Simulation summary

Q: What does optB86b-vdW on r2SCAN geometries give for Cu in solid solution in RhSi (space group Pnma, no. 62) (rich limits from the elemental reference phases or the onset of spontaneous vacancy formation, neglecting secondary compound phases) (remark: the same calculation in r2SCAN missed its lab check; this route is in doubt)?
A: The equilibrium activation energy for diffusion by the Rh vacancy mechanism, relative to its most stable site (Rh-rich limit) is 5.92 eV and the equilibrium E_a for Rh-vacancy-assisted diffusion from the ground-state site, Si-rich is 3.63 eV.